L12 Pd3Pb, crystal structure from r2SCAN
functional: DFT (r2SCAN)
product of bulk resistivity and electron mean free path, ρ₀λ, for constant mean free path: 62.1 ×10⁻¹⁶ Ω m²

SiHN(C(CH3)(NCH3))(CH3) on Ru(10-11)
functional: rev-vdW-DF2
remark: some starts fell apart, so it may be short-lived
Si-H bond length of the adsorbed species: 1.52 Å

amorphous GeS2, reaction S-S + HF → S-F + H-S of one molecule with one S-S bond, mean over 3 typical bonds
functional: r2SCAN+rVV10
remark: barely checked against measurements; a learned potential made the glass; probably about 0.2 eV too low, to judge by coupled cluster on molecules; many such bonds gave no path; at some sites a higher saddle may lie on the way
transition-state energy relative to the gas-phase molecule and pristine glass: 2.21 eV
E_TS − E(lowest state of the molecule beside the bond): 2.58 eV

amorphous In-Ga-Zn-O (In:Ga:Zn = 1:4:1), O atom (bonded to 1 In, 1 Ga and 2 Zn; 3.96 Å from the defect) at interstitial H (charge +1; as a hydroxyl; nearest metals Ga at 2.5 Å, Zn at 2.5 Å, In at 3.0 Å, Ga at 3.4 Å and In at 3.4 Å)
functional: HSE06 on r2SCAN geometries
remark: such values missed their lab check; a learned potential made the glass
¹⁷O NMR quadrupolar coupling parameter C_Q: -1.46 MHz